| Formula | Space group | Method | Remark | Energy of mixing from NaPtPS4 and NaPtPO4 in the I4/mcm structure [meV/atom] |
|---|---|---|---|---|
| Na2Pt2P2SO7 | Cm | WC | doubtful: the cell and its end members may not have kept one structure | 13.93 |